{"compound": "CsNaPuCl6", "space_group": "P-31c, trigonal", "method": "r2SCAN+rVV10 shifted to the HSE06 gap", "energy at which direct absorption first reaches 1 per micrometre [eV]": 3.06, "computed onset–gap separation (E_onset − E_gap) [eV]": 0.08, "energy at which direct absorption first reaches 10 per micrometre [eV]": 4.17, "α_direct at λ = 589 nm [per μm]": 0.00, "limiting efficiency of a 0.5-micrometre-thick solar cell based on the direct absorption spectrum [%]": 1.6}